Computed values

When a surface Mo atom (bonded to 2 O and 10 Mo, and to O of the adsorbate; 1.1 Å below the adsorbate-free surface's top heavy atom) beside intact adsorbed HCOOH on 0.5 ML O(3-fold hollow)/Mo(110)-(2×1) (adsorbed at an areal density of 0.89/nm²) is calculated with PBEsol ΔSCF on r²SCAN+rVV10 geometries (remark: at best metastable, as a reacted form is lower), the E$_B$(Mo 3d5/2) (E$_F$ = 0, calibrated to one experimental line) is 228.35 eV and the molybdenum 3d5/2 core-electron binding energy shift (ΔCEBE) from the same level in the substrate is 0.45 eV.